Calculations on rock salt LuN with WC yield a bulk elastic modulus of 170 GPa.

Calculations on D0a Cu₃Al with WC yield a mean density of states in a window of roughly ±0.4 eV centred on EF of 0.317 states/eV per atom.

Calculations on a sheet of Bi2Te3 with optB86b-vdW yield a conduction band minimum below the vacuum level of 4.67 eV.

With PBEsol, we obtain for a N-on-C substitution (N_C) in a sheet of Nb₂CS₂ (25% N) a mean density of states in a window of roughly ±0.4 eV centred on EF of 0.260 states/eV per atom.

Calculations on Lu₂AlGaO₆ (R3, no. 146) with PBE yield an atomic volume of 11.5 Å³ per atom.

With r2SCAN, we obtain for TaNbAsP(010) (Imm2, no. 44) (6.8 Å film) a γ_surf of 2.56 J/m².

Calculations on a Ti-on-Hf substitution (Ti_Hf) in Hf₄Co₇Ge₆ (Im3̄m, no. 229) (25% Ti) with AM05 yield a mean density of states in a window of roughly ±0.4 eV centred on EF of 0.504 states/eV per atom.

Calculations on the (001) surface of RuCu2 (I4/mmm) (5.8 Å film) with PBEsol yield a mean density of states in a window of roughly ±0.2 eV centred on EF of 0.891 states/eV per atom.

With PBE, we obtain for Pb₃Ge₂Si (P3m1, no. 156) an enthalpy of formation of 0.32 eV atom⁻¹.

With PET-OMAD-S (machine-learned potential), we obtain for Al7AsSb6 (R3m) a bulk elastic modulus of 53 GPa.

With r2SCAN, we obtain for BaPb₃(0001) (R3̄m, no. 166) (5.7 Å film) a workfunction of 2.56 eV.

With PBEsol, we obtain for rutile MoO₂(001) (P4₂/mnm, no. 136) (4.7 Å film) (remark: doubtful) a maximum site-projected spin moment of 0.000 μ_B.